interstitial H near the interface of pseudomorphic Si0.75Ge0.25 on Si(001), 1.3 Å into the Si from interface 1, bonded to 2 Si at charge +1, bonded to 1 Si at charge -1 by r²SCAN (remark: one site in one model; shallow levels aren't counted) → stable charge with the Fermi level at the VBM of Si0.75Ge0.25 1 e, stable charge with the Fermi level at the CBM of Si0.75Ge0.25 -1 e
interstitial H near the interface of SiO2 on Si0.75Ge0.25(001) strained to Si, 5.6 Å from interface 1 in a-SiO2, bonded to 1 O for q = +1 and to 1 Si for q = -1 by r²SCAN (remark: one site in one model; shallow levels aren't counted; its depth differs with its charge) → stable charge with the Fermi level at the VBM of Si0.75Ge0.25 1 e, stable charge with the Fermi level at the CBM of Si0.75Ge0.25 -1 e